Simulation summary

Formula, Space group, Case, Functional, Vacancy-induced Δμ_tot [μB]
Ag2 Hg1 Se4 Si1, #121, neutral Ag monovacancy, r2SCAN, 0.00